- Ca-Tl-Bi compound CaTlBi$_2$ in P4/mmm: r2SCAN+rVV10 bulk modulus 44 GPa
- Dy-Cd compound DyCd$_2$ in P6/mmm: r2SCAN meta-GGA shear modulus 35 GPa, Young's modulus 88 GPa
- spinel HgIn$_2$S$_4$: the study of doping limits (r2SCAN, against HSE06's band edges) n-type doping limit below the conduction-band bottom -0.66 eV, p-type doping limit above the valence-band top 1.17 eV
- cesium chromium hydride Cs$_2$CrH$_5$ in P4/mmm: r2SCAN+rVV10 bulk modulus 20 GPa